Simulation summary

According to DD-r2SCAN, a zinc-site vacancy next to a substitutional nitrogen impurity at the oxygen site in IGZO (space group P2/m, no. 10) (with its cations ordered, on the O site with 2 Ga + 2 Zn neighbours at a mean 2.03 Å, net spin 0 μB at charge -1 and 1 μB at charge -2, in a metastable form at charge -1) (remark: one charge is never the lowest (negative U); a lower electronic state was found; such barriers missed their lab check, and real ones can be far lower) has a classical capture barrier from the configuration-coordinate curves (electron capture at charge -1) of 1.02 eV, a Marcus capture barrier (electron capture at charge -1) of 1.37 eV, a classical capture barrier from the configuration-coordinate curves (hole capture at charge -2) of 0.04 eV and a Marcus capture barrier (hole capture at charge -2) of 0.02 eV.
At the DD-r2SCAN level, a substitutional potassium impurity at the gallium site in monoclinic gallium oxide (on the Ga site with 6 O neighbours at a mean 2.00 Å, net spin 1 μB at charge +1 and 0 μB at charge 0) (remark: the same atoms are lower as another defect; the host also self-traps holes; from an extrapolated curve; such barriers missed their lab check, and real ones can be far lower) shows a classical capture barrier from the configuration-coordinate curves (hole capture at charge 0) of 0.09 eV.
At the DD-r2SCAN level, N on O's site in anatase TiO2 (space group I41/amd) (net spin 0 μB at charge +7 and 1 μB at charge +6) (remark: it has rearranged away from the named sites; the same atoms are lower as another defect; one charge is never the lowest (negative U); an unsure charge correction; one vibration describes it poorly; the host also self-traps holes; such barriers missed their lab check, and real ones can be far lower) shows a classical capture barrier from the configuration-coordinate curves (hole capture at charge +6) of 0.00 eV and a Marcus capture barrier (hole capture at charge +6) of 0.00 eV.
At the DD-r2SCAN level, a substitutional titanium impurity at the cadmium site in zinc-blende cadmium telluride (space group F-43m, no. 216) (net spin 1 μB at charge +1 and 2 μB at charge 0) (remark: such barriers missed their lab check, and real ones can be far lower) shows a classical capture barrier from the configuration-coordinate curves (electron capture at charge +1) of 0.58 eV, a Marcus capture barrier (electron capture at charge +1) of 0.52 eV, a classical capture barrier from the configuration-coordinate curves (hole capture at charge 0) of 0.29 eV and a Marcus capture barrier (hole capture at charge 0) of 0.28 eV.
At the HISS level, Re on Zn's site in wurtzite ZnO (space group P63mc) (net spin 1 μB at charge +4 and 2 μB at charge +3) (remark: an unsure charge correction; from an extrapolated curve; such barriers missed their lab check, and real ones can be far lower) shows a classical capture barrier from the configuration-coordinate curves (electron capture at charge +4) of 0.91 eV.
At the hybrid DFT (HSE06) level, a substitutional niobium impurity at the zirconium site in monoclinic zirconia (space group P2_1/c, no. 14) (net spin 1 μB at charge 0 and 2 μB at charge -1) (remark: such barriers missed their lab check, and real ones can be far lower) shows a classical capture barrier from the configuration-coordinate curves (electron capture at charge 0) of 0.00 eV and a Marcus capture barrier (electron capture at charge 0) of 0.00 eV.
According to DD-r2SCAN, a substitutional copper impurity at the gallium site in zinc-blende gallium arsenide (net spin 1 μB at charge -1 and 0 μB at charge -2) (remark: such barriers missed their lab check, and real ones can be far lower) has a classical capture barrier from the configuration-coordinate curves (electron capture at charge -1) of 1.04 eV, a Marcus capture barrier (electron capture at charge -1) of 1.28 eV and a Marcus capture barrier (hole capture at charge -2) of 0.68 eV.
At the HISS level, an oxygen-site vacancy next to a substitutional magnesium impurity at the hafnium site in HZO (space group Pc, no. 7) (on the O site with 2 Hf + 1 Zr neighbours at a mean 2.11 Å, net spin 1 μB at charge -1 and 0 μB at charge -2, in a metastable form at charge -2) (remark: such barriers missed their lab check, and real ones can be far lower) shows a classical capture barrier from the configuration-coordinate curves (electron capture at charge -1) of 0.00 eV and a Marcus capture barrier (electron capture at charge -1) of 0.00 eV.
According to hybrid DFT (HSE06), a substitutional phosphorus impurity at the nitrogen site in wurtzite aluminum nitride (space group P6_3mc, no. 186) (net spin 1 μB at charge +1 and 0 μB at charge 0) (remark: from an extrapolated curve; such barriers missed their lab check, and real ones can be far lower) has a classical capture barrier from the configuration-coordinate curves (hole capture at charge 0) of 0.03 eV.
According to hybrid DFT (HSE06), a substitutional phosphorus impurity at the silicon site next to a carbon-on-silicon antisite defect in 4H-silicon carbide (space group P6_3mc, no. 186) (on the quasi-cubic site of Si and the quasi-cubic site of Si, net spin 0 μB at charge +1 and 1 μB at charge 0) (remark: one charge is never the lowest (negative U); from an extrapolated curve; such barriers missed their lab check, and real ones can be far lower) has a classical capture barrier from the configuration-coordinate curves (electron capture at charge +1) of 0.36 eV, a Marcus capture barrier (electron capture at charge +1) of 0.23 eV, a classical capture barrier from the configuration-coordinate curves (hole capture at charge 0) of 2.35 eV and a Marcus capture barrier (hole capture at charge 0) of 0.71 eV.
According to DD-r2SCAN, a substitutional nitrogen impurity at the oxygen site in hexagonal lanthanum oxide (net spin 0 μB at charge +5 and 1 μB at charge +4) (remark: an unsure charge correction; the host also self-traps holes; such barriers missed their lab check, and real ones can be far lower) has a classical capture barrier from the configuration-coordinate curves (hole capture at charge +4) of 0.01 eV and a Marcus capture barrier (hole capture at charge +4) of 0.01 eV.
At the hybrid DFT (HSE06) level, a substitutional rhenium impurity at the aluminum site in α-alumina (net spin 3 μB at charge +1 and 2 μB at charge 0) (remark: from an extrapolated curve; such barriers missed their lab check, and real ones can be far lower) shows a classical capture barrier from the configuration-coordinate curves (electron capture at charge +1) of 1.31 eV.
At the hybrid DFT (HSE06) level, Si on N's site next to interstitial H in β-Si3N4 (space group P63/m) (on the N site with 3 Si neighbours at a mean 1.73 Å, net spin 0 μB at charge +2 and 1 μB at charge +1, in a metastable form at charge +1) (remark: one charge is never the lowest (negative U); the pair isn't bound at some charges; such barriers missed their lab check, and real ones can be far lower) shows a classical capture barrier from the configuration-coordinate curves (electron capture at charge +2) of 2.22 eV, a Marcus capture barrier (electron capture at charge +2) of 0.49 eV, a classical capture barrier from the configuration-coordinate curves (hole capture at charge +1) of 0.56 eV and a Marcus capture barrier (hole capture at charge +1) of 0.61 eV.
According to HISS, Al on Si's site next to interstitial F in alpha-quartz SiO2 (space group P3221) (net spin 1 μB at charge -1 and 0 μB at charge -2) (remark: it has rearranged away from the named sites; the pair isn't bound at some charges; from an extrapolated curve; such barriers missed their lab check, and real ones can be far lower) has a classical capture barrier from the configuration-coordinate curves (hole capture at charge -2) of 1.07 eV.
At the hybrid DFT (HSE06) level, a substitutional zinc impurity at the gallium site next to a substitutional lithium impurity at the gallium site in wurtzite gallium nitride (net spin 1 μB at charge -2 and 0 μB at charge -3) (remark: the pair isn't bound at some charges; from an extrapolated curve; such barriers missed their lab check, and real ones can be far lower) shows a classical capture barrier from the configuration-coordinate curves (hole capture at charge -3) of 1.16 eV.
At the hybrid DFT (HSE06) level, an oxygen-site vacancy in rhombohedral lanthanum aluminate (net spin 0 μB at charge +2 and 1 μB at charge +1) (remark: such barriers missed their lab check, and real ones can be far lower) shows a classical capture barrier from the configuration-coordinate curves (electron capture at charge +2) of 0.10 eV, a Marcus capture barrier (electron capture at charge +2) of 0.10 eV, a classical capture barrier from the configuration-coordinate curves (hole capture at charge +1) of 1.35 eV and a Marcus capture barrier (hole capture at charge +1) of 1.09 eV.
At the DFT (r2SCAN) level, hydrogen in an interstitial position next to a substitutional tungsten impurity at the hafnium site in monoclinic hafnium oxide (space group P2_1/c, no. 14) (net spin 0 μB at charge +3 and 1 μB at charge +2) (remark: the pair isn't bound at some charges; the host also self-traps holes; such barriers missed their lab check, and real ones can be far lower) shows a classical capture barrier from the configuration-coordinate curves (hole capture at charge +2) of 0.48 eV and a Marcus capture barrier (hole capture at charge +2) of 0.42 eV.
According to hybrid DFT (HSE06), fluorine in an interstitial position next to a substitutional carbon atom in diamond cubic silicon (net spin 1 μB at charge 0 and 0 μB at charge -1, in a metastable form at charge -1) (remark: one charge is never the lowest (negative U); one charge would lose its carrier to a band; such barriers missed their lab check, and real ones can be far lower) has a classical capture barrier from the configuration-coordinate curves (electron capture at charge 0) of 0.11 eV.
At the DD-r2SCAN level, Rh on Ga's site in CuAu-I ordered InGaAs2 (space group P-4m2) (net spin 1 μB at charge +1 and 2 μB at charge 0) (remark: the spin is unsure; from an extrapolated curve; such barriers missed their lab check, and real ones can be far lower) shows a classical capture barrier from the configuration-coordinate curves (hole capture at charge 0) of 0.07 eV.
According to DD-r2SCAN, Ti on Y's site in cubic Y2O3 (space group Ia-3) (on the Y site with 6 O neighbours at a mean 2.28 Å, net spin 0 μB at charge +1 and 1 μB at charge 0) (remark: the host also self-traps holes; such barriers missed their lab check, and real ones can be far lower) has a classical capture barrier from the configuration-coordinate curves (hole capture at charge 0) of 1.65 eV and a Marcus capture barrier (hole capture at charge 0) of 1.52 eV.
At the DD-r2SCAN level, an indium-site vacancy next to a substitutional magnesium impurity at the indium site in cubic indium oxide (on the In site with 6 O neighbours at a mean 2.18 Å and the In site with 6 O neighbours at a mean 2.19 Å, net spin 4 μB at charge +2 and 3 μB at charge +1) (remark: the same atoms are lower as another defect; the host also self-traps holes; such barriers missed their lab check, and real ones can be far lower) shows a classical capture barrier from the configuration-coordinate curves (hole capture at charge +1) of 0.00 eV and a Marcus capture barrier (hole capture at charge +1) of 0.00 eV.
According to HISS, a substitutional silver impurity at the zinc site in sphalerite (zinc sulfide) (net spin 1 μB at charge 0 and 0 μB at charge -1) (remark: from an extrapolated curve; such barriers missed their lab check, and real ones can be far lower) has a classical capture barrier from the configuration-coordinate curves (hole capture at charge -1) of 0.21 eV.
According to HISS, a substitutional nitrogen impurity at the oxygen site in cassiterite (tin dioxide) (net spin 1 μB at charge 0 and 0 μB at charge -1) (remark: such barriers missed their lab check, and real ones can be far lower) has a classical capture barrier from the configuration-coordinate curves (electron capture at charge 0) of 0.02 eV, a Marcus capture barrier (electron capture at charge 0) of 0.02 eV, a classical capture barrier from the configuration-coordinate curves (hole capture at charge -1) of 1.09 eV and a Marcus capture barrier (hole capture at charge -1) of 1.03 eV.
According to DFT (r2SCAN), a substitutional yttrium impurity at the calcium site in cubic calcium fluoride (net spin 1 μB at charge 0 and 0 μB at charge -1, in a metastable form at charge 0) (remark: one charge is never the lowest (negative U); such barriers missed their lab check, and real ones can be far lower) has a classical capture barrier from the configuration-coordinate curves (electron capture at charge 0) of 0.06 eV and a Marcus capture barrier (electron capture at charge 0) of 0.06 eV.